Substitutional O on the As site at the Ga core of the Lomer edge dislocation in GaAs (space group F-43m, cubic) (Burgers vector 1/2⟨110⟩, line along ⟨110⟩, glide plane (001), core structure: 5/7 ring, one defect per 16.0 Å of line) was studied in HSE06 on r2SCAN geometries (remark: the same calculation in r2SCAN missed its lab check in Si; includes the potential of a charged line, which depends on the cell; the crystal between the cell's cores is strongly sheared), where its E_b to the dislocation (q = +1, E_b > 0 attractive) equals 1.88 eV.

Within r²SCAN, the C vacancy at the Si core of the basal 90° Shockley partial in SiC (space group P63mc, hexagonal) (4H polytype, Burgers vector 1/3⟨1-100⟩, line along ⟨11-20⟩, glide plane (0001), core structure: glide set, with the single-period reconstruction, one defect per 12.3 Å of line) (remark: this method missed its lab check in Si; may include the metastable core's own relaxation) is found to have a binding energy to the dislocation (positive = attractive) at a Fermi level 0.51 eV above the VBM of 1.72 eV and a binding energy to the dislocation (positive = attractive) at a Fermi level 2.07 eV above the VBM of 3.14 eV.

Zr interstitial at the vacancy-type Frank partial in Si (space group Fd-3m, cubic) (Burgers vector 1/3⟨111⟩, line along ⟨110⟩, fault plane (111), core structure: 5/7 ring, with every atom fourfold, one defect per 15.4 Å of line) was studied in dielectric-dependent r2SCAN hybrid on r2SCAN geometries (remark: the same calculation in r2SCAN missed its lab check), where its binding energy to the dislocation (positive = attractive) for a mid-gap Fermi level, charge state 0 at the core and +1 in the bulk equals 1.81 eV.

Within r²SCAN, B_i at the 90° Shockley partial in Ge (space group Fd-3m, cubic) (Burgers vector 1/6⟨112⟩, line along ⟨110⟩, glide plane (111), core structure: glide set, with the double-period reconstruction, one defect per 16.1 Å of line) (remark: this method missed its lab check in Si; the core shifts or is rebuilt, so it depends on the defects' spacing) is found to have a binding energy to the dislocation (positive = attractive) at a Fermi level 0.02 eV above the VBM of 2.14 eV and a binding energy to the dislocation (positive = attractive) at a Fermi level 0.24 eV above the VBM of 2.58 eV.